LiAgH2F4 (space group P2/m) by vdW-DF2 => mixing enthalpy with respect to R-3m AgHF2 and R-3m LiHF2 16.16 meV atom⁻¹